Simulation summary

La2Cu2Sn in Cmmm / DFT (r2SCAN) / colour CIELAB (L*) 76 / colour CIELAB (a*) 0.00 / colour CIELAB (b*) -2 / colour CIELAB (C*) 2
C16H19ClO2S in P-1 / r2SCAN+rVV10 shifted to the HSE06 gap / refractive index at 589 nm (at 40° from c) 1.60 / refractive index at 589 nm (at 11° from b) 1.81 / refractive index at 589 nm (at 36° from a) 1.91
Sr2NI in P63/mmc / r2SCAN + spin-orbit coupling / valence spin splitting 0.00 meV / valence spin splitting coefficient α 0.00 eV Å / conduction spin splitting 0.00 meV / conduction spin splitting coefficient α 0.00 eV Å
Cs2CrSe2S in C2/c / r2SCAN+rVV10 / mean Bader charge (Cs) 0.79 e / mean Bader charge (Cr) 1.30 e / mean Bader charge (Se) -0.91 e / mean Bader charge (S) -1.05 e